Simulation summary

With r2SCAN+SOC, we obtain for electrons in Ba3Ti2O7 (Fmm2) a S at carrier concentration 1e+18 cm⁻³ and T = 600 K of -672 μV/K, a S at carrier concentration 1e+19 cm⁻³ and T = 600 K of -474 μV/K, a S at carrier concentration 1e+20 cm⁻³ and T = 600 K of -277 μV/K and a S at carrier concentration 1e+21 cm⁻³ and T = 600 K of -89 μV/K. Calculations on valence-band holes in monoclinic BiAsSe$_3$ (P2$_1$/m, no. 11) with HSE06+SOC yield a S at carrier concentration 1e+18 cm⁻³ and T = 600 K of 610 μV/K, a S at carrier concentration 1e+19 cm⁻³ and T = 600 K of 441 μV/K, a S at carrier concentration 1e+20 cm⁻³ and T = 600 K of 249 μV/K and a S at carrier concentration 1e+21 cm⁻³ and T = 600 K of 92 μV/K. Calculations on free carriers (electrons) in cubic antiperovskite Ca$_3$PN with HSE06+SOC yield a S at carrier concentration 1e+18 cm⁻³ and T = 600 K of -530 μV/K, a S at carrier concentration 1e+19 cm⁻³ and T = 600 K of -333 μV/K, a S at carrier concentration 1e+20 cm⁻³ and T = 600 K of -153 μV/K and a S at carrier concentration 1e+21 cm⁻³ and T = 600 K of -47 μV/K. Calculations on holes in Sb2S3 (C2/m) with r2SCAN+SOC (remark: The undoped crystal's own electrons and holes change the coefficient by 10 μV/K or more up to 10¹⁸ per cm³ at 900 K, and the second set's often at heavier doping and lower temperature too. Those values hang on the gap, and on giving electrons and holes the same relaxation time. r2SCAN usually makes a gap too narrow. HSE06 gives these bands a gap of 1.69 eV) yield a S at carrier concentration 1e+18 cm⁻³ and T = 600 K of 720 μV/K, a S at carrier concentration 1e+19 cm⁻³ and T = 600 K of 522 μV/K, a S at carrier concentration 1e+20 cm⁻³ and T = 600 K of 323 μV/K and a S at carrier concentration 1e+21 cm⁻³ and T = 600 K of 121 μV/K. Calculations on holes in C2H5KN3O4PS (P-1) with HSE06+SOC (remark: The holes are so heavy that they may hop rather than move in bands, which the calculation assumes) yield a S at carrier concentration 1e+18 cm⁻³ and T = 600 K of 800 μV/K, a S at carrier concentration 1e+19 cm⁻³ and T = 600 K of 602 μV/K, a S at carrier concentration 1e+20 cm⁻³ and T = 600 K of 403 μV/K and a S at carrier concentration 1e+21 cm⁻³ and T = 600 K of 201 μV/K. Calculations on free carriers (electrons) in rhombohedral Pd$_2$KO$_3$ (R$\bar{3}$m, no. 166) with r2SCAN+SOC (remark: The undoped crystal's own electrons and holes change the coefficient by 10 μV/K or more up to 10¹⁹ per cm³ at 600 K and up to 10²⁰ at 900 K, and the second set's often at heavier doping and lower temperature too. Those values, of which some even have their sign reversed, hang on the gap, and on giving electrons and holes the same relaxation time. r2SCAN usually makes a gap too narrow. HSE06 gives these bands a gap of 1.71 eV) yield a S at carrier concentration 1e+18 cm⁻³ and T = 600 K of 136 μV/K, a S at carrier concentration 1e+19 cm⁻³ and T = 600 K of -224 μV/K, a S at carrier concentration 1e+20 cm⁻³ and T = 600 K of -409 μV/K and a S at carrier concentration 1e+21 cm⁻³ and T = 600 K of -217 μV/K. With r2SCAN+SOC, we obtain for valence-band holes in rhombohedral Mg$_2$Cu$_3$SbO$_6$ (R$\bar{3}$c, no. 167) (remark: The undoped crystal's own electrons and holes change the coefficient by 10 μV/K or more up to 10¹⁸ per cm³ at 900 K, and the second set's often at heavier doping and lower temperature too. Those values hang on the gap, and on giving electrons and holes the same relaxation time. r2SCAN usually makes a gap too narrow. HSE06 gives these bands a gap of 2.50 eV) a S at carrier concentration 1e+18 cm⁻³ and T = 600 K of 873 μV/K, a S at carrier concentration 1e+19 cm⁻³ and T = 600 K of 675 μV/K, a S at carrier concentration 1e+20 cm⁻³ and T = 600 K of 476 μV/K and a S at carrier concentration 1e+21 cm⁻³ and T = 600 K of 277 μV/K. With r2SCAN+SOC, we obtain for valence-band holes in triclinic NaKS$_2$O$_7$ (P$\bar{1}$, no. 2) (remark: The holes are so heavy that they may hop rather than move in bands, which the calculation assumes) a S at carrier concentration 1e+18 cm⁻³ and T = 600 K of 844 μV/K, a S at carrier concentration 1e+19 cm⁻³ and T = 600 K of 646 μV/K, a S at carrier concentration 1e+20 cm⁻³ and T = 600 K of 448 μV/K and a S at carrier concentration 1e+21 cm⁻³ and T = 600 K of 248 μV/K. Calculations on valence-band holes in triclinic SbOF$_3$ (P$\bar{1}$, no. 2) with HSE06+SOC (remark: The holes are so heavy that they may hop rather than move in bands, which the calculation assumes) yield a S at carrier concentration 1e+18 cm⁻³ and T = 600 K of 802 μV/K, a S at carrier concentration 1e+19 cm⁻³ and T = 600 K of 604 μV/K, a S at carrier concentration 1e+20 cm⁻³ and T = 600 K of 405 μV/K and a S at carrier concentration 1e+21 cm⁻³ and T = 600 K of 207 μV/K. Calculations on free carriers (electrons) in trigonal potassium pentavanadate (P31m, no. 157) with r2SCAN+SOC yield a S at carrier concentration 1e+18 cm⁻³ and T = 600 K of -758 μV/K, a S at carrier concentration 1e+19 cm⁻³ and T = 600 K of -559 μV/K, a S at carrier concentration 1e+20 cm⁻³ and T = 600 K of -361 μV/K and a S at carrier concentration 1e+21 cm⁻³ and T = 600 K of -163 μV/K. Calculations on electrons in K6MgO4 (P63mc) with r2SCAN+SOC yield a S at carrier concentration 1e+18 cm⁻³ and T = 600 K of -514 μV/K, a S at carrier concentration 1e+19 cm⁻³ and T = 600 K of -318 μV/K, a S at carrier concentration 1e+20 cm⁻³ and T = 600 K of -140 μV/K and a S at carrier concentration 1e+21 cm⁻³ and T = 600 K of -32 μV/K. Calculations on free carriers (electrons) in monoclinic BiYO$_4$ (C2/c, no. 15) with r2SCAN+SOC yield a S at carrier concentration 1e+18 cm⁻³ and T = 600 K of -462 μV/K, a S at carrier concentration 1e+19 cm⁻³ and T = 600 K of -268 μV/K and a S at carrier concentration 1e+20 cm⁻³ and T = 600 K of -106 μV/K. Calculations on valence-band holes in trigonal HgAs$_2$ (P$\bar{3}$m1, no. 164) with HSE06+SOC yield a S at carrier concentration 1e+18 cm⁻³ and T = 600 K of -14 μV/K, a S at carrier concentration 1e+19 cm⁻³ and T = 600 K of 247 μV/K, a S at carrier concentration 1e+20 cm⁻³ and T = 600 K of 156 μV/K and a S at carrier concentration 1e+21 cm⁻³ and T = 600 K of 37 μV/K. With HSE06+SOC, we obtain for free carriers (electrons) in NaCl-type strontium monoxide a S at carrier concentration 1e+18 cm⁻³ and T = 600 K of -604 μV/K, a S at carrier concentration 1e+19 cm⁻³ and T = 600 K of -407 μV/K, a S at carrier concentration 1e+20 cm⁻³ and T = 600 K of -216 μV/K and a S at carrier concentration 1e+21 cm⁻³ and T = 600 K of -70 μV/K. With HSE06+SOC, we obtain for free carriers (electrons) in tetragonal LuB$_2$C$_2$ (P4/mbm, no. 127) a S at carrier concentration 1e+18 cm⁻³ and T = 600 K of -8 μV/K, a S at carrier concentration 1e+19 cm⁻³ and T = 600 K of -8 μV/K, a S at carrier concentration 1e+20 cm⁻³ and T = 600 K of -8 μV/K and a S at carrier concentration 1e+21 cm⁻³ and T = 600 K of -7 μV/K. Calculations on valence-band holes in triclinic NaClO$_4$·2H$_2$O (P$\bar{1}$, no. 2) with HSE06+SOC (remark: The holes are so heavy that they may hop rather than move in bands, which the calculation assumes) yield a S at carrier concentration 1e+18 cm⁻³ and T = 600 K of 851 μV/K, a S at carrier concentration 1e+19 cm⁻³ and T = 600 K of 653 μV/K, a S at carrier concentration 1e+20 cm⁻³ and T = 600 K of 454 μV/K and a S at carrier concentration 1e+21 cm⁻³ and T = 600 K of 256 μV/K. With r2SCAN+SOC, we obtain for free carriers (electrons) in tetragonal Pt$_4$ZrHf$_2$Sb$_4$ (I$\bar{4}$2m, no. 121) (remark: The undoped crystal's own electrons and holes change the coefficient by 10 μV/K or more up to 10¹⁸ per cm³ at 900 K, and the second set's often at heavier doping and lower temperature too. Those values hang on the gap, and on giving electrons and holes the same relaxation time. HSE06 gives these bands a gap of 1.33 eV) a S at carrier concentration 1e+18 cm⁻³ and T = 600 K of -660 μV/K, a S at carrier concentration 1e+19 cm⁻³ and T = 600 K of -464 μV/K, a S at carrier concentration 1e+20 cm⁻³ and T = 600 K of -282 μV/K and a S at carrier concentration 1e+21 cm⁻³ and T = 600 K of -132 μV/K. Calculations on electrons in BaCaAs2O7 (P-1) with r2SCAN+SOC yield a S at carrier concentration 1e+18 cm⁻³ and T = 600 K of -496 μV/K, a S at carrier concentration 1e+19 cm⁻³ and T = 600 K of -301 μV/K and a S at carrier concentration 1e+20 cm⁻³ and T = 600 K of -127 μV/K. Calculations on free carriers (electrons) in tetragonal BiAlPd$_2$Hf$_2$ (I$\bar{4}$2d, no. 122) with HSE06+SOC yield a S at carrier concentration 1e+18 cm⁻³ and T = 600 K of -446 μV/K, a S at carrier concentration 1e+19 cm⁻³ and T = 600 K of -375 μV/K, a S at carrier concentration 1e+20 cm⁻³ and T = 600 K of -206 μV/K and a S at carrier concentration 1e+21 cm⁻³ and T = 600 K of -76 μV/K. With HSE06+SOC, we obtain for free carriers (electrons) in rhombohedral PtZnBa$_3$O$_6$ (R$\bar{3}$c, no. 167) (remark: The electrons are so heavy that they may hop rather than move in bands, which the calculation assumes) a S at carrier concentration 1e+18 cm⁻³ and T = 600 K of -830 μV/K, a S at carrier concentration 1e+19 cm⁻³ and T = 600 K of -632 μV/K, a S at carrier concentration 1e+20 cm⁻³ and T = 600 K of -434 μV/K and a S at carrier concentration 1e+21 cm⁻³ and T = 600 K of -239 μV/K. With HSE06+SOC, we obtain for free carriers (electrons) in orthorhombic MoMg$_3$N$_4$ (Pmn2$_1$, no. 31) a S at carrier concentration 1e+18 cm⁻³ and T = 600 K of -805 μV/K, a S at carrier concentration 1e+19 cm⁻³ and T = 600 K of -606 μV/K, a S at carrier concentration 1e+20 cm⁻³ and T = 600 K of -408 μV/K and a S at carrier concentration 1e+21 cm⁻³ and T = 600 K of -210 μV/K. Calculations on valence-band holes in monoclinic Bi$_3$SeS$_3$ (P2$_1$/m, no. 11) with HSE06+SOC yield a S at carrier concentration 1e+18 cm⁻³ and T = 600 K of -5 μV/K, a S at carrier concentration 1e+19 cm⁻³ and T = 600 K of -5 μV/K, a S at carrier concentration 1e+20 cm⁻³ and T = 600 K of -5 μV/K and a S at carrier concentration 1e+21 cm⁻³ and T = 600 K of -15 μV/K. With r2SCAN+SOC, we obtain for electrons in NaSi (C2/c) a S at carrier concentration 1e+18 cm⁻³ and T = 600 K of -654 μV/K, a S at carrier concentration 1e+19 cm⁻³ and T = 600 K of -458 μV/K, a S at carrier concentration 1e+20 cm⁻³ and T = 600 K of -270 μV/K and a S at carrier concentration 1e+21 cm⁻³ and T = 600 K of -111 μV/K. Calculations on holes in Li2MoO4 (R-3) with r2SCAN+SOC (remark: The holes are so heavy that they may hop rather than move in bands, which the calculation assumes) yield a S at carrier concentration 1e+18 cm⁻³ and T = 600 K of 802 μV/K, a S at carrier concentration 1e+19 cm⁻³ and T = 600 K of 603 μV/K, a S at carrier concentration 1e+20 cm⁻³ and T = 600 K of 404 μV/K and a S at carrier concentration 1e+21 cm⁻³ and T = 600 K of 204 μV/K. With r2SCAN+SOC, we obtain for free carriers (electrons) in monoclinic InMg$_2$AgSe$_4$ (Cm, no. 8) (remark: The undoped crystal's own electrons and holes change the coefficient by 10 μV/K or more up to 10¹⁸ per cm³ at 900 K, and the second set's often at heavier doping and lower temperature too. Those values hang on the gap, and on giving electrons and holes the same relaxation time. r2SCAN usually makes a gap too narrow. HSE06 gives these bands a gap of 1.15 eV) a S at carrier concentration 1e+18 cm⁻³ and T = 600 K of -349 μV/K, a S at carrier concentration 1e+19 cm⁻³ and T = 600 K of -171 μV/K and a S at carrier concentration 1e+20 cm⁻³ and T = 600 K of -58 μV/K. With r2SCAN+SOC, we obtain for holes in Ag2GeS3 (Imm2) (remark: The undoped crystal's own electrons and holes change the coefficient by 10 μV/K or more up to 10¹⁹ per cm³ at 300 K, up to 10²⁰ at 600 K and up to 10²⁰ at 900 K, and the second set's often at heavier doping and lower temperature too. Those values, of which some even have their sign reversed, hang on the gap, and on giving electrons and holes the same relaxation time. r2SCAN usually makes a gap too narrow. HSE06 gives these bands a gap of 0.80 eV) a S at carrier concentration 1e+18 cm⁻³ and T = 600 K of -98 μV/K, a S at carrier concentration 1e+19 cm⁻³ and T = 600 K of 45 μV/K, a S at carrier concentration 1e+20 cm⁻³ and T = 600 K of 232 μV/K and a S at carrier concentration 1e+21 cm⁻³ and T = 600 K of 67 μV/K. Calculations on holes in K3(SeO4)F (I4/mcm) with r2SCAN+SOC yield a S at carrier concentration 1e+18 cm⁻³ and T = 600 K of 822 μV/K, a S at carrier concentration 1e+19 cm⁻³ and T = 600 K of 623 μV/K, a S at carrier concentration 1e+20 cm⁻³ and T = 600 K of 425 μV/K and a S at carrier concentration 1e+21 cm⁻³ and T = 600 K of 226 μV/K. With HSE06+SOC, we obtain for holes in Cu2ZnSiTe3S (Cm) a S at carrier concentration 1e+18 cm⁻³ and T = 600 K of 529 μV/K, a S at carrier concentration 1e+19 cm⁻³ and T = 600 K of 336 μV/K, a S at carrier concentration 1e+20 cm⁻³ and T = 600 K of 180 μV/K and a S at carrier concentration 1e+21 cm⁻³ and T = 600 K of 98 μV/K. Calculations on free carriers (electrons) in tetragonal BiLaOS$_2$ with HSE06+SOC yield a S at carrier concentration 1e+18 cm⁻³ and T = 600 K of -524 μV/K, a S at carrier concentration 1e+19 cm⁻³ and T = 600 K of -341 μV/K, a S at carrier concentration 1e+20 cm⁻³ and T = 600 K of -146 μV/K and a S at carrier concentration 1e+21 cm⁻³ and T = 600 K of -33 μV/K. Calculations on free carriers (electrons) in monoclinic ScCuSeS (C2/m, no. 12) with r2SCAN+SOC (remark: The undoped crystal's own electrons and holes change the coefficient by 10 μV/K or more up to 10¹⁸ per cm³ at 900 K, and the second set's often at heavier doping and lower temperature too. Those values hang on the gap, and on giving electrons and holes the same relaxation time. r2SCAN usually makes a gap too narrow. HSE06 gives these bands a gap of 1.63 eV) yield a S at carrier concentration 1e+18 cm⁻³ and T = 600 K of -684 μV/K, a S at carrier concentration 1e+19 cm⁻³ and T = 600 K of -486 μV/K, a S at carrier concentration 1e+20 cm⁻³ and T = 600 K of -290 μV/K and a S at carrier concentration 1e+21 cm⁻³ and T = 600 K of -117 μV/K. With r2SCAN+SOC, we obtain for free carriers (electrons) in tetragonal terbium oxide chloride (P4/nmm, no. 129) a S at carrier concentration 1e+18 cm⁻³ and T = 600 K of -512 μV/K, a S at carrier concentration 1e+19 cm⁻³ and T = 600 K of -318 μV/K, a S at carrier concentration 1e+20 cm⁻³ and T = 600 K of -156 μV/K and a S at carrier concentration 1e+21 cm⁻³ and T = 600 K of -132 μV/K. With HSE06+SOC, we obtain for valence-band holes in orthorhombic AlMg$_{14}$CuO$_{16}$ (Pmmm, no. 47) a S at carrier concentration 1e+18 cm⁻³ and T = 600 K of 717 μV/K, a S at carrier concentration 1e+19 cm⁻³ and T = 600 K of 518 μV/K, a S at carrier concentration 1e+20 cm⁻³ and T = 600 K of 319 μV/K and a S at carrier concentration 1e+21 cm⁻³ and T = 600 K of 108 μV/K.